{"formula": "orthorhombic perovskite calcium manganite", "xc": "r²SCAN+U fit to orders", "magnon bandwidth from energy mapping [meV]": 16, "Weiss temperature θ from a fit to spin-configuration energies [K]": -94, "magnon velocity vm by energy-mapping analysis [km s⁻¹]": 5.7, "mean-field T_N from exchange constants fitted to magnetic orderings [K]": 72}
{"formula": "NeFeF3", "sg": "Pm-3m", "xc": "r²SCAN+U fit to orders", "magnon bandwidth from energy mapping [meV]": 65, "Weiss temperature θ from a fit to spin-configuration energies [K]": -686, "magnon velocity vm by energy-mapping analysis [km s⁻¹]": 21.7, "mean-field T_N from exchange constants fitted to magnetic orderings [K]": 629}
{"formula": "CsV(SO4)2", "sg": "P-3", "xc": "r²SCAN+U fit to orders", "magnon bandwidth from energy mapping [meV]": 2, "Weiss temperature θ from a fit to spin-configuration energies [K]": 4}
{"formula": "CaMn2O4 marokite", "xc": "r²SCAN+U fit to orders", "magnon bandwidth from energy mapping [meV]": 43, "Weiss temperature θ from a fit to spin-configuration energies [K]": -56, "magnon velocity vm by energy-mapping analysis [km s⁻¹]": 7.3, "mean-field T_N from exchange constants fitted to magnetic orderings [K]": 222}
{"formula": "manganese sulfite", "sg": "R-3", "xc": "r²SCAN+U fit to orders", "magnon bandwidth from energy mapping [meV]": 4, "Weiss temperature θ from a fit to spin-configuration energies [K]": -45, "magnon velocity vm by energy-mapping analysis [km s⁻¹]": 1.7, "mean-field T_N from exchange constants fitted to magnetic orderings [K]": 44}
{"formula": "Ba3Fe2O7", "sg": "Cmce", "xc": "r²SCAN+U fit to orders", "magnon bandwidth from energy mapping [meV]": 143, "Weiss temperature θ from a fit to spin-configuration energies [K]": 528}
{"formula": "BaCoO2", "sg": "P3_121", "xc": "r²SCAN+U+rVV10 fit to orders", "magnon bandwidth from energy mapping [meV]": 50, "Weiss temperature θ from a fit to spin-configuration energies [K]": -313, "magnon velocity vm by energy-mapping analysis [km s⁻¹]": 16.7}
{"formula": "vanadium(III) oxyfluoride", "sg": "Pmn2_1", "xc": "r²SCAN+U fit to orders", "magnon bandwidth from energy mapping [meV]": 208, "Weiss temperature θ from a fit to spin-configuration energies [K]": 474, "magnon stiffness by total-energy mapping analysis [meV Å²]": 147, "experiment": "VOF (rutile, P42/mnm): Curie-Weiss temperature = -10 K"}